Calculated properties

r2SCAN meta-GGA predicts that an O vacancy near the amorphous SiO2/β-Ga2O3(-201) interface (3.1 Å into the amorphous SiO2 from interface 2, at a site bonded to 2 Si) (remark: one site in one model; one charge is only metastable; includes a wider rearrangement of the stack; its rebonding leaves an atom further out short of a bond; not converged with the cell's size; the same calculation in HSE06 missed its lab check) has an ε(+2/+1) above the β-Ga2O3 valence band maximum of 3.42 eV.
HSE06 hybrid DFT predicts that an interfacial O-vacancy–NH complex at the amorphous Al2O3/β-Ga2O3(-201) interface (1.1 Å into the amorphous Al2O3 from interface 1) (remark: one site in one model; a metastable level; the glass itself may hold the carrier; the passivant doesn't stay bonded at the defect; includes a wider rearrangement of the stack; its depth differs with its charge; this method missed its lab check) has an ε(+6/+5) above the β-Ga2O3 valence band maximum of 0.75 eV.